Within a learned potential, on slabs that it relaxed and DFT didn't, CsCa3Nb4O13 (Pmc21) is found to have a weighted surface energy ⟨γ⟩ from the Wulff construction (slabs optimised with an ML potential, not with DFT) of 0.71 J/m^2, an area fraction of the dominant facet family in the Wulff shape (MLIP-relaxed slabs, no DFT relaxation) of 61 %, a flatness of the Wulff construction from slabs optimized with a machine-learned interatomic potential and not with DFT of 2.92, an equilibrium crystal shape (ECS) elongation from MLFF-relaxed slabs without DFT relaxation of 1.03 and a sphericity Ψ of the Wulff construction from slabs optimized with a machine-learned interatomic potential and not with DFT of 0.74.
NaSc6N2 (P-3m1) was studied in a learned potential, on slabs that it relaxed and DFT didn't, where its weighted surface energy ⟨γ⟩ from the Wulff construction (slabs optimised with an ML potential, not with DFT) equals 0.74 J/m^2, its area fraction of the dominant facet family in the Wulff shape (MLIP-relaxed slabs, no DFT relaxation) equals 63 %, its flatness of the Wulff construction from slabs optimized with a machine-learned interatomic potential and not with DFT equals 3.23, its equilibrium crystal shape (ECS) elongation from MLFF-relaxed slabs without DFT relaxation equals 1 and its sphericity Ψ of the Wulff construction from slabs optimized with a machine-learned interatomic potential and not with DFT equals 0.72.